Computed values

TiSiO4 (P2); SevenNet-0 (machine-learned potential) (remark: without LO-TO splitting); highest-frequency Γ mode without LO–TO splitting: 1126 cm⁻¹